Simulation summary

formula, case, method, remark, mean length of its O-Hf bonds to the surface (before the kick) [Å], O-H bond length within the group (before the kick) [Å], total Bader charge of the group (before the kick) [e], Bader charge of the kicked O (before the kick) [e], mean Bader charge of the Hf bonded to it (before the kick) [e]
OH-covered a-HfO₂ (6.7 per nm²), "recoil ejection of OH from the surface, OH recoiling as a unit along the outward normal, bound to the surface by 2 O–Hf bonds, its O initially 1.41 Å below the uppermost atom, 1.19 nm² supercell at 0 K", DFT-r2SCAN, a learned potential made the glass, 2.17, 0.96, -0.69, -1.33, 2.65